Calculated properties

Crystal  Case  Functional  Remark  Energy of the saddle point relative to the starting site (without zero-point energy) [eV]
outward diffusion of B at the stepped Ru(10-15) surface  1.0 B atoms/nm², from its most stable site 2.15 to 4.3 Å deep to that up to 2.15 Å deep  RPBE on rescaled rev-vdW-DF2 geometries  not checked against measurements; not the effective barrier, as the route passes a lower minimum that would trap the atom  1.53